[ωB97M-V//r2SCAN+rVV10] H2O2 adsorbed on dried amorphous SiO2, with strained, exposed Si and 1.4 free OH per nm², coverage 0.69 per nm², intact (remark: the same calculation in r2SCAN+rVV10 missed its lab check; one small patch, and a learned potential made the glass; the surface is metastable, as it has a lower form): energy of adsorption, negative when adsorption is favorable = -1.00 eV
[PBEsol ΔSCF on r2SCAN+rVV10 geometries] Mo(110) surface with a 1/2 ML (2×1) oxygen overlayer in threefold sites, C atom (bonded to H, 2 C and Co; one of 5 alike) of intact adsorbed CoCp(CO)2, surface concentration Γ = 0.89 nm⁻² (remark: not checked against measurements): core-level C 1s binding-energy shift (relative to C bonded to H, 2 C and Co in gaseous CoCp(CO)2, after adding the adsorbate-free surface's work function) = -1.30 eV